Ga₃AlCa₄O₁₀ [No. 5]; r2SCAN meta-GGA; formation energy -2.8 eV per atom